DFT results

Calculations on Sr3Cu3Zn2 (space group Cmcm) with r²SCAN yield a reflectance at a wavelength of 450 nm of 57 %, a reflectance at a wavelength of 550 nm of 66 %, a reflectance at a wavelength of 633 nm of 68 % and a reflectance at a wavelength of 650 nm of 69 %.

Calculations on LaMg2GeN (space group Cmcm) with r²SCAN yield a reflectance at a wavelength of 450 nm of 42 %, a reflectance at a wavelength of 550 nm of 45 %, a reflectance at a wavelength of 633 nm of 44 % and a reflectance at a wavelength of 650 nm of 43 %.

With r2SCAN+rVV10, we obtain for LaScSb2 (space group R-3m) a reflectance at a wavelength of 450 nm of 42 %, a reflectance at a wavelength of 550 nm of 41 %, a reflectance at a wavelength of 633 nm of 41 % and a reflectance at a wavelength of 650 nm of 41 %.

With r²SCAN, we obtain for ScRh6GeP3 (space group P-6) a reflectance at a wavelength of 450 nm of 48 %, a reflectance at a wavelength of 550 nm of 51 %, a reflectance at a wavelength of 633 nm of 51 % and a reflectance at a wavelength of 650 nm of 50 %.

With r2SCAN+rVV10, we obtain for Cu<sub>2</sub>ZnGeTe<sub>4</sub> (space group I-42m) a reflectance at a wavelength of 450 nm of 35 %, a reflectance at a wavelength of 550 nm of 33 %, a reflectance at a wavelength of 633 nm of 29 % and a reflectance at a wavelength of 650 nm of 28 %.

With r²SCAN, we obtain for HgPdRh<sub>2</sub>O<sub>6</sub> (space group Cmmm) a reflectance at a wavelength of 450 nm of 37 %, a reflectance at a wavelength of 550 nm of 36 %, a reflectance at a wavelength of 633 nm of 30 % and a reflectance at a wavelength of 650 nm of 29 %.

Calculations on Mg<sub>3</sub>In<sub>2</sub>Bi (space group P4/mmm) with r²SCAN yield a reflectance at a wavelength of 450 nm of 80 %, a reflectance at a wavelength of 550 nm of 77 %, a reflectance at a wavelength of 633 nm of 73 % and a reflectance at a wavelength of 650 nm of 74 %.

With r²SCAN, we obtain for Y<sub>5</sub>Ru (space group P4/mmm) a reflectance at a wavelength of 450 nm of 48 %, a reflectance at a wavelength of 550 nm of 50 %, a reflectance at a wavelength of 633 nm of 51 % and a reflectance at a wavelength of 650 nm of 51 %.

With r²SCAN, we obtain for Ni<sub>2</sub>IrZn<sub>3</sub> (space group P-3m1) a reflectance at a wavelength of 450 nm of 50 %, a reflectance at a wavelength of 550 nm of 59 %, a reflectance at a wavelength of 633 nm of 60 % and a reflectance at a wavelength of 650 nm of 61 %.

With r²SCAN, we obtain for Ta5Mo3 (space group P2/m) a reflectance at a wavelength of 450 nm of 53 %, a reflectance at a wavelength of 550 nm of 55 %, a reflectance at a wavelength of 633 nm of 56 % and a reflectance at a wavelength of 650 nm of 56 %.

Calculations on ScPSe (space group P4/nmm) with r²SCAN yield a reflectance at a wavelength of 450 nm of 45 %, a reflectance at a wavelength of 550 nm of 39 %, a reflectance at a wavelength of 633 nm of 45 % and a reflectance at a wavelength of 650 nm of 47 %.

With r2SCAN+rVV10, we obtain for LaCu<sub>2</sub>Sb<sub>2</sub>O<sub>4</sub>Te<sub>2</sub> (space group I4/mmm) a reflectance at a wavelength of 450 nm of 25 %, a reflectance at a wavelength of 550 nm of 23 %, a reflectance at a wavelength of 633 nm of 29 % and a reflectance at a wavelength of 650 nm of 30 %.

Calculations on CaRh6Sb3As (space group P-6m2) with r²SCAN yield a reflectance at a wavelength of 450 nm of 49 %, a reflectance at a wavelength of 550 nm of 52 %, a reflectance at a wavelength of 633 nm of 49 % and a reflectance at a wavelength of 650 nm of 49 %.

Calculations on Eu4AsSe3 (space group I4/mmm) with r2SCAN+rVV10 yield a reflectance at a wavelength of 450 nm of 24 %, a reflectance at a wavelength of 550 nm of 22 %, a reflectance at a wavelength of 633 nm of 20 % and a reflectance at a wavelength of 650 nm of 20 %.

Calculations on CuGa<sub>2</sub>Al<sub>6</sub> (space group Immm) with r²SCAN yield a reflectance at a wavelength of 450 nm of 77 %, a reflectance at a wavelength of 550 nm of 69 %, a reflectance at a wavelength of 633 nm of 58 % and a reflectance at a wavelength of 650 nm of 56 %.

With r²SCAN, we obtain for TaNi7As2 (space group I4/mmm) a reflectance at a wavelength of 450 nm of 55 %, a reflectance at a wavelength of 550 nm of 60 %, a reflectance at a wavelength of 633 nm of 63 % and a reflectance at a wavelength of 650 nm of 65 %.